DFT results

Q: What does DD-r2SCAN give for the carbon–iron complex (C_O–Fe_Ga) in beta-Ga₂O₃ (ground-state configuration in each charge state) (remark: the supercell may bias an open shell's anisotropy; not checked against measurements)?
A: The biaxial strain coefficient of the formation energy ((001) plane, tensile strain positive) in charge state +1, Fermi energy at the valence-band maximum is -266 meV/% and the strain sensitivity of the charged-state formation energy at the VBM, q = +1, uniaxial tensile stress along [100], signed per unit tensile strain is -115 meV/%.

Task: estimate the r2SCAN+rVV10 result for Ba-doped polar orthorhombic Hf₀.₅Zr₀.₅O₂ (Pca2₁) with Ba on 3.12% of cation sites and charge-compensating vacancies on 1.56% of O sites (biaxially strained (+2%) (001) film, single Zr₁₆Hf₁₅BaO₆₃ SQS, coherent polarization reversal, O-crossing path through Pbcm (cation planes traversed)).
Answer: average relative displacement of anions and cations on polarization reversal 0.713 angstrom and path-averaged effective charge of an anion -2.10 e

Task: estimate the r2SCAN on HSE06 geometries result for the gold–chromium complex (Au_Si–Crᵢ) in Si-I (charge 0, spin 3/2, about C3v symmetry, nucleus: Si with 4 Si at 2.32 to 2.36 Å, 6.0 Å from the atom with the most spin, mean of 3 alike) (remark: may be spin-contaminated; sensitive to the k-mesh; the isotropic part lacks core polarization).
Answer: isotropic hyperfine interaction with the ²⁹Si nucleus 3.79 MHz and anisotropic ²⁹Si hyperfine constant b (A∥ = a + 2b) 0.73 MHz

Task: estimate the HISS result for oxygen vacancy in low-density amorphous InGaZnO₄ (5.53 g/cm³) (independent structural model 1 with 168 atoms) (remark: a learned potential made the glass; not checked against measurements).
Answer: energy separation E_C − E_T for the +2/0 transition between the lowest-energy sites of the two charge states 0.13 eV

Task: estimate the r2SCAN-D4//ωB97X-D3(BJ) result for the gas-phase dissociative ionization e⁻ + SbH(NEtMe)2 → Sb(NEtMe)2 + H⁺ + 2 e⁻ (remark: not checked against measurements).
Answer: E_th (thermochemical, 0 K) 16.19 eV

Q: What does r2SCAN ΔSCF on r2SCAN+rVV10 geometries give for a C atom (bonded to H and 2 C; one of 3 alike) of intact adsorbed MgCp2 on surface-fluorinated (1̄11)-oriented monoclinic HfO₂ (fluorine areal density 18.3 nm⁻²) (coverage 0.76 × 10¹⁴ cm⁻²) (remark: its lab check passed, but had no case like this; the surface is metastable, as it has a lower form; partly dissociated, with a bond stretched by over 18%; a bond of the surface opens; less sure, as electrons probably drifted into a level that the hole pulls down)?
A: The binding energy E_b of the carbon 1s level with respect to the vacuum level of the surface without adsorbates (calibrated to one measured line) is 291.03 eV.

Q: What does PBE0-D3(BJ)/SMD//B3LYP-D4 give for the aqueous cleavage of the Si-H bond of Si-H at a corner of a ten-atom cage cut from silicon and capped with H, as on a (111) face (a cluster model of silicon) by acid hydrolysis with H3O⁺ (3 further explicit waters, etchant at 1 mol/L, direct path with no adduct) (remark: this method missed its lab check; probably too high, as the hydronium must stay beside the bond)?
A: The activation free energy at 25 °C (largest rise from the reactants or any earlier minimum) is 174.2 kJ/mol and the log10 of the reaction rate per bond in 1/s from the Eyring equation at 25 °C with 1 M etchant is -17.7.

Task: estimate the HSE06 hybrid DFT result for interstitial O near the interface of amorphous SiO2 on amorphous InGaZnO4 (model 2) (0.4 Å into the amorphous SiO2 from interface 2, bonded to 2 O at charge +2, bonded to 1 Si + 2 Zn at charge -2) (remark: one site in one model; includes a wider rearrangement of the stack; the defect moves or rebonds away from this site; not converged with the cell's size; this method missed its lab check).
Answer: ε(-1/-2) − E_VBM, a-InGaZnO₄ 1.74 eV, thermodynamic transition level (-1/-2), energy below the conduction band minimum of amorphous InGaZnO₄ 0.88 eV, ε(-1/-2) − E_VBM, a-SiO₂ 2.50 eV and thermodynamic transition level (-1/-2), energy below the conduction band minimum of amorphous SiO₂ 4.98 eV

Task: estimate the ωB97M-V/SMD//B3LYP-D4 result for the fifth intermediate in the aqueous cleavage of the Ge-O bond of GeF3-OSi(OH)3 (a cluster model of a silicate of Ge) by H3PO4 (3 further explicit waters, etchant at 1 mol/L, associative path; at this point: adduct).
Answer: Ge-O WBO (bond to leaving group) 0.41, q_IAO(central Ge) 1.82 e and q_IAO(leaving O) -0.83 e

Task: estimate the RPBE//r2SCAN+rVV10 result for the etch step (*CH2)Si(CH3)3 + HF(g) → *CH3 + SiF(CH3)3(g) (HF breaking the last Si-C back bond) on hydroxylated α-cristobalite SiO₂(101) (4.9 OH/nm², single silanols) (A_cell = 1.63 nm²) (remark: r2SCAN+rVV10 missed its lab check on barriers).
Answer: E_act (adsorbed reactants → TS) 1.62 eV, transition-state energy relative to the separated reactants 1.18 eV and reverse activation barrier with respect to the adsorbed final state 2.81 eV

Q: What does r2SCAN meta-GGA give for an O atom (bonded to 2 Ga and 1 Zn; 2.80 Å from the defect) at an O vacancy (charge +2; the missing O was bonded to 3 Ga; nearest metals Ga at 1.8 Å, Ga at 2.2 Å, Ga at 2.5 Å, Zn at 2.9 Å and Zn at 3.8 Å) in amorphous GaZnO_x (Ga/Zn = 1/1) (remark: such values missed their lab check; a learned potential made the glass; includes a lasting rearrangement of the glass)?
A: The nuclear quadrupole coupling constant C_Q of ¹⁷O is 4.27 MHz and the EFG asymmetry parameter η is 0.84.

Q: What does r2SCAN meta-GGA give for O₂Ti (P4₂/mnm, tetragonal) (rutile-type lattice, shear plane (010), shear direction [001], with relaxation of all other stresses) (remark: past the first instability in r2SCAN)?
A: The shear-induced dilatation at 24.5% shear strain is 1.3 %, the shear-induced dilatation at 28% shear strain is 1.7 %, the shear-induced dilatation at 31.5% shear strain is 2.2 %, the shear-induced dilatation at 33.4% shear strain is 2.5 %, the shear-induced dilatation at 35% shear strain is 2.8 % and the shear-induced dilatation at 36.8% shear strain is 3.3 %.

Q: What does r2SCAN+rVV10 give for a surface Rh atom (bonded to 9 Rh, and to N of the adsorbate; 0.1 Å above the adsorbate-free surface's top heavy atom) beside the adsorbed product of the step NH3 → NH2* + H* (NH3 dissociates at a bond to H) on clean Rh(111) surface (coverage 1.01 × 10¹⁴ cm⁻²) (remark: the product may have lower forms)?
A: The shortest Rh-Rh bond distance is 2.63 angstrom, the longest Rh–Rh bond length is 2.74 angstrom and the surface–adsorbate Rh–N bond length is 2.04 angstrom.

Task: estimate the ωB97M-V//r2SCAN+rVV10 result for CH3COOH adsorbed on clean GaSb(110) (not dissociated, surface concentration 0.63E14 cm-2) (remark: the same calculation in r2SCAN+rVV10 missed its lab check).
Answer: adsorbate binding energy E_b (more negative = stronger binding) -1.01 eV

Task: estimate the r2SCAN+rVV10//rev-vdW-DF2 result for SiH₂I adsorbed at Co/Si-terminated CoSi(100) with 3.2 nm⁻² of pre-adsorbed Me-amd (1.56 nm² cell, Me-amd: N,N'-dimethylacetamidinate) (remark: the same calculation in rev-vdW-DF2 missed its lab check on clean surfaces; the layer has a lower arrangement that the search missed; the slab's lower magnetic state isn't used).
Answer: E_form (ref. SiH₄(g), HI(g), H₂(g)) -1.72 eV

Task: estimate the GGA-PBEsol result for a single Bi adatom at a B step (with a triangular microfacet) of Ru(0001).
Answer: nearest-neighbour distance to Ru at the foot of the step 2.83 angstrom, Bader charge at the step's foot 0.22 e and absolute Hirshfeld spin moment at the foot of the step 0.00 Bohr magnetons